Computed values

hydroxyl-terminated bixbyite In$_{2}$O$_{3}$(111) with 3.4 bridging OH groups per square nanometer, band of the skeletal bend at Si bonded to three C and O (mixed with the skeletal bend at In bonded to six O; antisymmetric In-O stretch of O bonded to two In and Si; the higher in wavenumber of 2 such; one mode per cell) at the reacting site after the step O-H* + SiMe3(NMe2) → O-SiMe3* + HNMe2, A$_{cell}$ = 1.8 nm² by r²SCAN+rVV10 (remark: such values missed their lab check in r2SCAN+rVV10; noisy force constants; the product may have lower forms; less sure, as it couples to atoms that were held) -> ω$_{harm}$ 375 cm^-1, harmonic frequency with H replaced by D 352 cm^-1
4H-carborundum, $\mathrm{C_{Si}}$-$\mathrm{C_{Si}}$ pair, 4H polytype, charge +2, C1 symmetry, local vibrational mode: the 2nd highest of 4 found about its light atoms by DFT (r2SCAN) (remark: the structure may be metastable in r2SCAN; the structure changed as it relaxed; further local modes may be missing; may lie within the host's longitudinal optical band) -> harmonic vibrational wavenumber 1003 cm^-1, harmonic frequency with both ¹²C atoms of the defect replaced by ¹³C 983 cm^-1
β-Si$_{3}$N$_{4}$(0001) (NH$_{2}$: 6.0 nm⁻², NH: 6.0 nm⁻²), gain peak (mostly the symmetric N-H stretch of weakly hydrogen-bonded NH2 bonded to Si) in the infrared difference spectrum (after less before, reacting groups only, field normal to the surface, 20 cm-1 line width) of the step N-H* + Si(nPr)Cl3 → N-Si(nPr)Cl2* + HCl, A$_{cell}$ = 1.5 nm² by r²SCAN+rVV10 (remark: such values missed their lab check in r2SCAN+rVV10; the product may have lower forms) -> ω$_{harm}$ 3504 cm^-1
hydroxylated α-cristobalite SiO$_{2}$(101) (single silanols, 4.9 OH/nm²), band of the antisymmetric deformation of CH3 bonded to Si (4 modes per cell) at the reacting site after the step O-H* + SiMe3Cl → O-SiMe2Cl* + CH4, A$_{cell}$ = 1.6 nm² by rev-vdW-DF2 (remark: such values missed their lab check in r2SCAN+rVV10; the product may have lower forms) -> harmonic freq. (intensity-weighted avg.) 1401 cm^-1
amorphous HfO2 with 6.7 OH per nm², band of the bend of OH bonded to Hf (mixed with the bend of OH bonded to two Hf; the higher in wavenumber of 2 such; one mode per cell), 1.2 nm² cell by rev-vdW-DF2 (remark: such values missed their lab check in r2SCAN+rVV10; one small patch, and a learned potential made the glass) -> ω$_{harm}$ 818 cm^-1
Ge(100)-(2×1):H with one H bonded to each Ge of every dimer, band of the Ge-H stretch of GeH bonded to three Ge (3 modes per cell) at the reacting site before the step Ge-H* + MoO2Cl2 → Ge-MoO2Cl* + HCl, A$_{cell}$ = 1.3 nm² by r²SCAN+rVV10 -> harmonic freq. (intensity-weighted avg.) 2059 cm^-1, 0→1 transition wavenumber (Morse oscillator estimate) 1977 cm^-1, harmonic frequency with H replaced by D 1466 cm^-1
Si(100)-(2×1):H with one H bonded to each Si of every dimer, band of the Si-B stretch of B bonded to two Cl and Si (mixed with the symmetric B-Cl stretch of Cl bonded to B; one mode per cell) at the reacting site after the step Si-H* + BCl3 → Si-BCl2* + HCl, A$_{cell}$ = 1.2 nm² by DFT-PBEsol (remark: the product may have lower forms) -> ω$_{harm}$ 851 cm^-1
hydroxylated α-Al2O3(0001), with 15.3 bridging OH per nm², band of the O-H stretch of OH bonded to two Al (the higher in wavenumber of 2 such; 3 modes per cell) at the reacting site before the step O-H* + SiMe2(NMe2)2 → O-SiMe2(NMe2)* + HNMe2, 1.4 nm² cell by rev-vdW-DF2 (remark: such values missed their lab check in r2SCAN+rVV10) -> harmonic freq. (intensity-weighted avg.) 3732 cm^-1